Simulation summary

compound	symmetry	case	functional	remark	result
TiSi2	Fddd	Al on Si's site, with a the shortest axis and c the longest	GGA-PBEsol	not checked against measurements	formation energy above that of the most favorable Al site, at the Ti-rich extreme where the formation energy of a native defect falls to zero 0.00 eV; formation energy above that of the most favorable Al site, at the Si-rich extreme where the formation energy of a native defect falls to zero 1.82 eV; formation energy relative to the most stable Al site, at the midpoint of the chemical potential range 0.00 eV
tungsten disilicide	I4/mmm	substitutional aluminum impurity at the silicon site	GGA-PBEsol	not checked against measurements	formation energy above that of the most favorable Al site, at the W-rich extreme where the formation energy of a native defect falls to zero 0.00 eV; formation energy above that of the most favorable Al site, at the Si-rich extreme where the formation energy of a native defect falls to zero 0.91 eV; formation energy relative to the most stable Al site, at the midpoint of the chemical potential range 0.00 eV